Simulation summary

At the r2SCAN-D4//ωB97X-D3(BJ) level, the gas-phase silylation Ru(C2H5)Cp(CO)2 + SiH4 → Ru(C2H5)(SiH3)(CO)2 + CpH (remark: not checked against measurements) shows a ΔH‡ (298 K, singlet path, vs. separated reactants) of 165.7 kJ mol⁻¹.

At the RPBE level, cubic purple plague [Fm-3m, cubic] (CaF2 prototype, tensile axis ∥ [100], all other σij = 0) shows a tensile stress (true) at 1% extension of 0.62 GPa, a tensile stress (true) at 2.5% extension of 1.53 GPa, a tensile stress (true) at 5% extension of 2.89 GPa, a tensile stress (true) at 7.5% extension of 4.17 GPa, a tensile stress (true) at 10% extension of 5.54 GPa and a tensile stress (true) at 12.5% extension of 7.05 GPa.